DFT results

With N12, we obtain for Ni6Fe (I4/mmm) an average DOS within approximately ±0.4 eV of the Fermi level of 1.385 states/eV per atom, a spin polarisation near the Fermi level of -51.90 % and a largest on-site spin moment of 2.462 μB.

With r2SCAN, we obtain for Ni4Co4Mn(100) (I4/mmm) (film 14.8 angstroms in thickness) an average DOS within approximately ±0.2 eV of the Fermi level of 0.905 states/eV per atom, a spin polarisation near the Fermi level of -73.67 % and a largest on-site spin moment of 3.588 μB.